Simulation summary

## Cr<sub>2</sub>AsPS<sub>8</sub> (Cm, #8)
HSE06 hybrid DFT results
remark: doubtful: it includes the strain energy of another functional's geometry
mixing enthalpy with respect to C2/m CrPS<sub>4</sub> and C2/m CrAsS<sub>4</sub>: 2.121 meV per atom